Relaxed structures from a DFT study of Sc on Si's site at the Si core of the 30° Shockley partial in SiC (F-43m)

They can include metastable forms and reference structures, such as a clean host or a free molecule. Learned potentials proposed many of the starting structures, and made any amorphous part.

The defect in the dipole's cell (C288ScSi287, charge -1), relaxed in r2SCAN:
576
Lattice="16.4965 -15.1155 0.7512 15.6266 15.1155 -0.6638 0 0 12.3218" pbc="T T T"
C 9.609 7.233 -0.282
Si 20.341 5.345 -0.165
C 20.322 7.225 -0.17
Si 11.411 7.848 -0.187
Si 22.091 7.86 -0.224
C 11.438 9.726 -0.157
C 16.852 2.196 -0.058
Si 13.273 2.824 -0.095
Si 18.617 2.829 -0.082
C 13.225 4.707 -0.145
C 18.572 4.713 -0.124
Si 15.004 5.336 -0.123
C 14.989 7.221 -0.132
Si 16.768 7.85 -0.126
C 16.776 9.736 -0.1
Si 13.229 10.373 -0.099
Si 18.55 10.362 -0.119
C 18.575 12.247 -0.066
Si 11.666 0.301 0.039
C 13.317 12.263 -0.007
Si 15.089 12.897 0
C 9.973 -0.362 0.115
Si 9.986 -2.251 0.229
Si 20.612 -2.189 0.173
C 24.337 -2.749 0.289
Si 8.251 -4.814 0.369
Si 24.322 -4.668 0.362
C 8.273 -2.994 0.362
C 6.462 -5.391 0.456
Si 4.708 -2.233 0.551
Si 26.201 -2.172 0.67
C 4.738 -0.336 0.662
Si 3.051 0.319 0.749
C 31.698 -0.32 0.858
Si 29.942 0.32 0.913
C 3.239 2.212 0.917
C 26.324 -0.273 0.984
Si 5.059 2.823 0.975
C 5.099 4.716 1.056
Si 26.529 2.91 1.155
C 26.542 4.78 1.183
Si 6.905 5.324 1.185
Si 8.711 7.88 1.23
C 7.37 -0.501 1.261
C 8.785 2.146 1.316
C 24.756 2.355 1.263
C 10.525 4.702 1.323
Si 22.993 5.391 1.293
C 22.981 7.259 1.301
Si 10.565 2.811 1.381
Si 21.272 2.844 1.402
C 15.904 4.708 1.425
C 21.234 4.729 1.367
Si 12.317 5.33 1.38
Si 17.678 5.338 1.416
C 12.31 7.214 1.366
C 17.659 7.222 1.409
Si 14.096 7.849 1.407
Si 19.433 7.849 1.381
C 14.115 9.736 1.439
C 19.433 9.73 1.402
C 23.093 -0.304 1.485
Si 19.598 0.32 1.546
C 14.18 2.192 1.469
C 19.514 2.205 1.464
Si 15.951 2.824 1.47
Si 15.899 10.368 1.454
C 15.955 12.258 1.524
Si 17.731 12.894 1.506
C 12.522 -0.325 1.617
C 17.84 -0.317 1.579
Si 9.001 0.271 1.571
Si 14.277 0.309 1.579
Si 24.739 0.531 1.597
C 14.411 -12.896 1.707
Si 16.189 -12.27 1.68
C 16.233 -10.378 1.735
Si 18.018 -9.753 1.744
Si 16.214 -4.718 1.736
C 16.163 -2.833 1.685
C 21.557 -2.819 1.746
Si 12.604 -2.209 1.704
Si 17.932 -2.203 1.679
Si 12.69 -9.732 1.787
C 12.688 -7.851 1.802
C 18.031 -7.862 1.764
Si 14.462 -7.229 1.767
Si 19.819 -7.235 1.795
C 14.441 -5.345 1.753
C 19.808 -5.344 1.773
Si 10.884 -4.733 1.818
Si 21.599 -4.708 1.815
C 10.851 -2.851 1.781
Si 7.359 -2.302 1.843
Si 23.345 -2.154 1.752
C 23.416 -7.882 1.911
Si 9.133 -7.245 1.901
C 9.121 -5.377 1.912
C 25.223 -5.325 1.949
Si 5.576 -4.763 2.012
C 5.593 -2.891 2.04
Si 27.035 -4.724 2.11
Si 5.799 0.275 2.117
C 27.077 -2.832 2.22
Si 28.899 -2.217 2.277
C 2.198 -0.325 2.285
Si 0.449 0.315 2.337
C 29.039 -0.319 2.433
Si 27.303 0.326 2.527
C 5.99 2.155 2.505
C 27.382 2.232 2.663
Si 25.658 5.39 2.741
Si 7.816 2.747 2.778
Si 23.892 2.947 2.83
C 7.813 4.665 2.762
C 23.874 4.803 2.821
Si 9.607 5.323 2.836
C 9.609 7.228 2.8
C 22.163 2.225 2.941
C 13.222 4.699 2.936
Si 20.342 5.348 2.915
C 14.992 7.218 2.949
C 20.323 7.23 2.911
Si 11.408 7.851 2.888
Si 22.093 7.869 2.856
C 11.427 9.744 2.911
Si 22.226 0.33 3.037
C 11.482 2.182 2.964
C 16.854 2.197 3.022
Si 13.266 2.816 2.988
Si 18.618 2.831 2.998
C 18.573 4.715 2.956
Si 15.004 5.333 2.958
Si 16.771 7.849 2.954
C 16.784 9.737 2.981
Si 13.222 10.369 2.979
Si 18.562 10.366 2.961
C 18.612 12.258 3.014
C 15.187 -0.321 3.124
C 20.484 -0.309 3.111
Si 11.583 0.302 3.131
Si 16.941 0.312 3.104
C 13.272 12.26 3.059
Si 15.066 12.895 3.074
C 17.065 -12.903 3.209
Si 18.858 -12.274 3.217
C 13.503 -2.84 3.243
C 18.848 -2.831 3.238
Si 15.263 -2.206 3.211
Si 20.629 -2.194 3.249
C 9.789 -0.342 3.216
Si 13.532 -12.264 3.264
C 13.567 -10.372 3.311
C 18.906 -10.382 3.285
Si 20.702 -9.761 3.337
Si 15.346 -9.748 3.285
C 15.352 -7.859 3.303
Si 17.133 -7.234 3.3
C 11.781 -5.355 3.343
C 17.116 -5.346 3.284
Si 13.547 -4.722 3.293
Si 18.898 -4.718 3.296
Si 9.942 -2.218 3.314
C 10.028 -7.861 3.417
C 20.72 -7.864 3.35
Si 11.798 -7.233 3.354
Si 22.517 -7.235 3.424
C 22.52 -5.327 3.386
C 24.329 -2.747 3.388
C 6.455 -5.372 3.538
Si 8.215 -4.734 3.456
Si 24.321 -4.673 3.451
C 8.179 -2.816 3.455
Si 4.773 -2.242 3.628
Si 26.184 -2.187 3.737
C 4.952 -0.349 3.718
Si 3.15 0.303 3.812
C 31.661 -0.323 3.94
Si 29.909 0.315 4.003
Si 24.773 0.526 3.964
C 3.264 2.199 3.991
Si 5.074 2.811 4.048
C 26.418 -0.316 4.067
C 5.104 4.709 4.129
Si 26.538 2.9 4.235
C 24.779 2.343 4.349
C 26.547 4.773 4.259
Si 6.906 5.32 4.262
Si 8.709 7.874 4.312
C 8.75 2.126 4.415
C 10.518 4.689 4.406
C 21.232 4.729 4.447
Si 22.991 5.39 4.378
C 12.308 7.207 4.437
C 22.98 7.258 4.38
C 14.182 2.192 4.548
C 19.509 2.205 4.543
Si 10.551 2.796 4.468
Si 21.268 2.845 4.484
C 15.904 4.708 4.506
Si 12.313 5.323 4.457
Si 17.678 5.337 4.497
C 17.659 7.22 4.49
Si 14.094 7.846 4.484
Si 19.432 7.848 4.463
C 14.114 9.734 4.512
C 19.43 9.727 4.488
Si 15.897 10.367 4.529
C 23.19 -0.274 4.591
Si 14.281 0.308 4.641
Si 19.586 0.319 4.633
Si 15.952 2.824 4.55
C 15.95 12.257 4.588
Si 17.73 12.894 4.572
C 12.529 -0.328 4.665
C 17.831 -0.319 4.66
C 14.397 -12.902 4.785
Si 16.181 -12.272 4.76
C 16.228 -10.38 4.816
Si 18.014 -9.752 4.825
C 18.028 -7.861 4.844
Si 14.461 -7.231 4.849
C 14.439 -5.347 4.834
Si 16.212 -4.72 4.816
C 10.852 -2.857 4.836
C 16.159 -2.835 4.763
C 21.562 -2.809 4.825
Si 12.605 -2.212 4.772
Si 17.927 -2.204 4.753
Si 8.927 0.262 4.823
Si 12.691 -9.735 4.868
C 12.688 -7.853 4.884
Si 19.818 -7.235 4.877
C 19.808 -5.342 4.854
Si 10.884 -4.736 4.885
Si 21.6 -4.703 4.898
Si 23.36 -2.145 4.856
C 23.415 -7.886 4.991
Si 9.132 -7.247 4.963
C 9.122 -5.38 4.958
C 25.218 -5.332 5.031
Si 5.573 -4.768 5.105
Si 7.337 -2.296 5.106
Si 27.028 -4.733 5.193
C 5.58 -2.901 5.154
C 27.06 -2.839 5.268
C 2.207 -0.324 5.327
Si 28.88 -2.217 5.362
Si 0.452 0.313 5.392
Si 5.721 0.291 5.37
C 29.006 -0.318 5.533
Si 27.246 0.328 5.632
C 5.956 2.177 5.604
C 7.341 -0.489 5.684
C 27.376 2.228 5.745
C 7.806 4.67 5.844
Si 25.652 5.39 5.818
Si 7.796 2.76 5.869
Si 23.896 2.902 5.902
C 23.877 4.778 5.895
Si 9.604 5.321 5.917
C 9.607 7.222 5.879
Si 22.09 7.861 5.936
C 11.499 2.185 6.043
C 22.157 2.224 6.016
C 13.224 4.706 6.017
C 18.571 4.712 6.037
Si 15.004 5.336 6.039
Si 20.34 5.345 5.996
C 14.989 7.221 6.03
C 20.321 7.225 5.992
Si 11.409 7.84 5.961
Si 16.767 7.849 6.035
C 11.433 9.713 5.974
Si 18.55 10.361 6.042
Si 22.253 0.338 6.102
C 16.852 2.195 6.103
Si 13.272 2.824 6.067
Si 18.617 2.828 6.079
C 16.775 9.734 6.061
Si 13.221 10.367 6.053
C 18.575 12.246 6.095
C 13.294 12.259 6.123
Si 15.076 12.894 6.146
C 15.171 -0.321 6.207
C 20.492 -0.306 6.172
Si 11.666 0.301 6.2
Si 16.933 0.31 6.186
C 17.066 -12.905 6.281
Si 13.526 -12.27 6.348
Si 18.86 -12.277 6.291
C 13.494 -2.836 6.324
C 18.83 -2.833 6.308
Si 15.258 -2.206 6.292
Si 20.601 -2.194 6.314
C 9.973 -0.362 6.276
C 13.564 -10.377 6.392
C 18.905 -10.386 6.359
Si 15.343 -9.752 6.367
Si 20.702 -9.768 6.414
C 15.35 -7.863 6.384
C 20.717 -7.871 6.43
Si 11.793 -7.231 6.434
Si 17.13 -7.237 6.381
C 11.772 -5.35 6.424
C 17.111 -5.35 6.363
Si 13.542 -4.721 6.374
Si 18.89 -4.721 6.374
Si 9.986 -2.251 6.391
C 10.019 -7.85 6.494
Si 22.513 -7.242 6.504
C 22.51 -5.336 6.467
Si 8.251 -4.814 6.53
Si 24.31 -4.681 6.533
C 8.273 -2.994 6.524
C 24.303 -2.764 6.469
C 6.462 -5.391 6.617
Si 4.708 -2.234 6.713
Si 26.158 -2.199 6.814
C 4.738 -0.337 6.822
Si 3.05 0.317 6.91
C 31.688 -0.323 7.013
Si 29.928 0.312 7.074
C 3.237 2.209 7.078
Si 5.057 2.82 7.136
C 26.305 -0.296 7.152
C 5.096 4.71 7.217
Si 26.523 2.898 7.306
C 26.54 4.772 7.335
Si 6.902 5.318 7.346
C 7.37 -0.501 7.423
C 24.75 2.342 7.426
Si 8.705 7.873 7.391
C 8.785 2.145 7.477
Si 10.565 2.811 7.543
C 10.525 4.7 7.486
C 21.234 4.728 7.527
Si 12.315 5.333 7.54
Si 22.993 5.39 7.45
C 12.306 7.219 7.523
C 22.981 7.258 7.459
Si 19.432 7.849 7.543
C 23.075 -0.319 7.647
C 14.18 2.193 7.631
C 19.513 2.203 7.623
Si 15.951 2.824 7.632
Si 21.27 2.843 7.562
C 15.904 4.709 7.587
Si 17.678 5.338 7.578
C 17.658 7.222 7.57
Si 14.092 7.852 7.567
C 14.109 9.74 7.595
C 19.432 9.73 7.564
Si 15.893 10.369 7.612
C 17.839 -0.32 7.738
Si 9.001 0.271 7.732
Si 14.278 0.309 7.74
Si 19.597 0.317 7.705
C 15.942 12.259 7.676
Si 17.723 12.893 7.663
Si 16.185 -12.275 7.839
C 16.161 -2.836 7.843
Si 17.929 -2.206 7.833
C 12.522 -0.325 7.778
Si 24.722 0.513 7.771
C 14.405 -12.903 7.862
C 16.228 -10.383 7.896
Si 18.013 -9.758 7.904
Si 12.687 -9.736 7.947
C 18.023 -7.869 7.924
Si 14.46 -7.232 7.928
C 19.79 -5.356 7.932
C 14.439 -5.348 7.913
Si 16.212 -4.721 7.895
C 10.852 -2.852 7.942
C 21.487 -2.831 7.876
Si 12.606 -2.209 7.866
Si 23.263 -2.193 7.91
C 12.686 -7.854 7.961
Si 19.81 -7.245 7.957
Si 10.884 -4.734 7.979
Si 21.573 -4.719 7.973
Si 7.359 -2.302 8.004
C 23.41 -7.893 8.072
Si 9.133 -7.246 8.062
C 9.122 -5.377 8.073
C 25.213 -5.341 8.106
Si 5.576 -4.763 8.173
Si 27.038 -4.74 8.248
C 5.592 -2.892 8.201
C 27.139 -2.91 8.224
Si 5.798 0.275 8.278
Si 28.875 -2.232 8.421
C 2.193 -0.326 8.443
Si 0.443 0.312 8.496
C 29.034 -0.323 8.592
Si 27.308 0.35 8.706
C 5.989 2.154 8.666
C 27.39 2.257 8.806
Si 7.816 2.747 8.94
C 7.813 4.664 8.924
Si 25.659 5.387 8.9
Si 23.886 2.953 8.989
C 23.873 4.807 8.978
Si 9.607 5.325 8.997
C 9.609 7.229 8.96
Si 22.093 7.868 9.016
C 11.482 2.183 9.126
C 22.159 2.225 9.101
Si 13.266 2.819 9.15
C 13.221 4.704 9.097
C 18.574 4.714 9.117
Si 15.003 5.335 9.119
Si 20.343 5.348 9.076
C 14.989 7.222 9.11
C 20.323 7.23 9.071
Si 11.406 7.859 9.05
Si 16.769 7.851 9.115
C 11.427 9.748 9.073
C 16.78 9.739 9.141
Si 13.217 10.377 9.139
Si 18.559 10.367 9.122
Si 22.224 0.328 9.197
C 16.855 2.196 9.183
Si 18.619 2.829 9.159
C 13.27 12.266 9.217
C 18.606 12.258 9.173
Si 15.059 12.896 9.231
C 15.188 -0.322 9.285
C 20.479 -0.312 9.273
Si 11.583 0.303 9.293
Si 16.943 0.31 9.266
C 17.06 -12.906 9.368
Si 13.533 -12.257 9.42
Si 18.853 -12.278 9.377
C 18.9 -10.389 9.445
Si 15.345 -9.747 9.446
C 17.109 -5.349 9.445
C 13.505 -2.84 9.404
C 18.832 -2.836 9.4
Si 15.266 -2.207 9.373
Si 20.604 -2.201 9.403
C 9.79 -0.342 9.377
C 13.569 -10.367 9.471
Si 20.695 -9.77 9.497
C 15.35 -7.859 9.464
C 20.706 -7.88 9.511
Si 11.799 -7.234 9.514
Si 17.13 -7.236 9.461
C 11.782 -5.356 9.504
C 22.48 -5.37 9.543
Si 13.547 -4.723 9.454
Si 18.889 -4.723 9.457
C 24.063 -2.837 9.467
Si 9.942 -2.218 9.475
C 10.029 -7.863 9.575
Si 22.498 -7.254 9.583
Si 8.216 -4.734 9.617
Si 24.26 -4.685 9.583
C 8.179 -2.816 9.616
C 6.455 -5.373 9.698
Si 4.769 -2.242 9.788
Sc 26.078 -2.18 9.926
C 4.95 -0.349 9.878
Si 3.148 0.303 9.972
C 31.662 -0.322 10.101
Si 24.784 0.559 10.143
Si 29.909 0.315 10.165
C 3.262 2.198 10.152
Si 5.073 2.811 10.209
C 26.461 -0.117 10.282
C 5.104 4.708 10.29
Si 26.541 2.899 10.398
C 26.55 4.776 10.42
Si 6.907 5.322 10.423
C 24.766 2.376 10.511
Si 22.992 5.392 10.538
C 22.98 7.26 10.54
Si 8.711 7.89 10.467
C 8.75 2.127 10.576
Si 10.551 2.798 10.63
Si 21.269 2.845 10.645
C 10.518 4.693 10.568
C 21.233 4.729 10.608
Si 12.312 5.329 10.62
C 12.305 7.217 10.604
Si 19.432 7.848 10.623
Si 14.092 7.851 10.647
C 19.43 9.728 10.647
C 14.182 2.193 10.708
C 19.511 2.204 10.705
Si 15.953 2.824 10.711
C 15.904 4.709 10.666
Si 17.678 5.338 10.657
C 17.658 7.221 10.65
C 14.111 9.74 10.676
Si 15.895 10.37 10.691
Si 17.727 12.895 10.734
C 12.53 -0.328 10.826
C 17.833 -0.319 10.824
C 23.189 -0.272 10.751
Si 14.282 0.308 10.802
Si 19.588 0.317 10.796
C 15.945 12.26 10.751
C 14.395 -12.896 10.945
Si 16.178 -12.271 10.92
C 16.162 -2.835 10.928
Si 12.606 -2.212 10.933
Si 17.93 -2.204 10.921
C 16.228 -10.379 10.977
Si 18.013 -9.753 10.985
Si 12.692 -9.731 11.029
C 18.025 -7.863 11.006
C 12.689 -7.85 11.045
Si 14.462 -7.229 11.01
Si 19.813 -7.239 11.037
C 14.44 -5.345 10.997
C 19.798 -5.347 11.016
Si 10.885 -4.736 11.046
Si 16.213 -4.72 10.979
C 10.853 -2.857 10.997
C 21.518 -2.816 11
Si 23.301 -2.157 10.976
Si 8.928 0.264 10.984
Si 9.134 -7.248 11.123
C 9.123 -5.381 11.119
Si 21.588 -4.712 11.056
C 23.416 -7.884 11.15
C 25.22 -5.307 11.179
Si 5.572 -4.768 11.265
C 5.579 -2.901 11.314
Si 7.336 -2.295 11.265
Si 27.051 -4.709 11.371
C 2.208 -0.323 11.488
Si 5.721 0.292 11.531
C 27.191 -2.871 11.599
Si 28.907 -2.212 11.553
Si 0.454 0.315 11.553
C 29.027 -0.305 11.708
C 7.341 -0.489 11.844
Si 27.278 0.387 11.808
C 5.957 2.179 11.765
C 27.394 2.274 11.929
Si 7.797 2.763 12.031
C 7.808 4.674 12.006
Si 25.655 5.392 11.98
Si 23.893 2.917 12.063
C 23.877 4.788 12.061
Si 9.605 5.328 12.077
C 11.499 2.185 12.203
C 22.159 2.227 12.179
C 20.498 -0.303 12.34
Si 16.934 0.31 12.348
Si 22.259 0.341 12.261
C 17.066 -12.903 12.442
C 15.171 -0.32 12.368
Si 13.536 -12.251 12.514
Si 18.861 -12.275 12.451
C 18.908 -10.383 12.52
Si 15.348 -9.744 12.528
C 15.354 -7.857 12.546
Si 17.133 -7.233 12.543
C 17.115 -5.346 12.527
Si 13.543 -4.719 12.536
Si 18.895 -4.718 12.539
C 13.495 -2.835 12.486
C 18.838 -2.831 12.486
Si 15.259 -2.205 12.455
C 13.573 -10.363 12.554
Si 20.704 -9.765 12.574
C 20.721 -7.867 12.59
Si 11.795 -7.229 12.595
C 11.773 -5.348 12.586
C 22.519 -5.328 12.625
C 10.02 -7.848 12.657
Si 22.517 -7.235 12.662
